Simulation summary

Task: estimate the HSE result for an N vacancy near the Si₃N₄/GaN interface, polar faces of GaN (1.4 Å into GaN from interface 1, Ga-face GaN (0001) / Si₃N₄, 4-fold Ga coordination) (remark: one site in one model; this method missed its lab check).
Answer: Et − Ev (+1/0), a-Si₃N₄ 2.48 eV, conduction band minimum of amorphous Si₃N₄ minus the (+1/0) charge transition level 1.96 eV, thermodynamic charge transition level ε(0/-1) referenced to the GaN valence band maximum 3.20 eV, depth of the (0/-1) level below the GaN conduction band minimum 0.01 eV, Et − Ev (0/-1), a-Si₃N₄ 2.66 eV and conduction band minimum of amorphous Si₃N₄ minus the (0/-1) charge transition level 1.78 eV

Q: What does RPBE on r²SCAN+rVV10 geometries give for one tantalum atom on an unsupported 1T-phase TiS₂ monolayer with one sulfur vacancy on the upper side (remark: not checked against measurements; the atom pulls one of the sheet's from its place; assumes that the spin changes freely)?
A: The cross-layer diffusion barrier from the global-minimum site is 1.74 eV.